Simulation summary

Formula; Space group; Case; Method; Remark; Result
Ti2CN; R-3m; -; WC; -; "D(E) averaged from about 0.2 eV below to about 0.2 eV above E_F 0.334 states/eV per atom; average Fermi velocity 5.981 10⁵ m/s"
PtTe; R-3m; (11-20) surface, 4.0 Å film; GGA-PBEsol; -; D(E) averaged from about 0.2 eV below to about 0.2 eV above E_F 0.670 states/eV per atom
2H-TaS₂; -; -; GGA-PBE; -; D(E) averaged from about 0.2 eV below to about 0.2 eV above E_F 0.748 states/eV per atom
(101)-oriented anti-ThCr2Si2-type Ce₂BiO₂ surface; -; t_film = 3.9 Å; GGA-PBE; -; "D(E) averaged from about 0.2 eV below to about 0.2 eV above E_F 1.891 states/eV per atom; spin polarization near the Fermi level 89.63 %; maximum local spin moment 0.636 μ_B"
SnGe; F4̄3m, no. 216; -; PBE+D3(BJ); doubtful; D(E) averaged from about 0.2 eV below to about 0.2 eV above E_F 0.042 states/eV per atom
FePdNi; Imm2; (010) surface, 3.5 Å film; GGA-PBEsol; -; "D(E) averaged from about 0.2 eV below to about 0.2 eV above E_F 1.321 states/eV per atom; spin polarization near the Fermi level -76.25 %; maximum local spin moment 3.034 μ_B"
Fe; -; (0001) film, about 10 Å thick, with Ni for the outermost Fe; GGA-PBE; doubtful; "D(E) averaged from about 0.2 eV below to about 0.2 eV above E_F 1.472 states/eV per atom; spin polarization near the Fermi level -17.61 %; maximum local spin moment 1.464 μ_B"
TiVO4; Cmmm; (010) surface, 9.8 Å film; LDA; -; "D(E) averaged from about 0.2 eV below to about 0.2 eV above E_F 0.373 states/eV per atom; spin polarization near the Fermi level 95.73 %; maximum local spin moment 1.275 μ_B"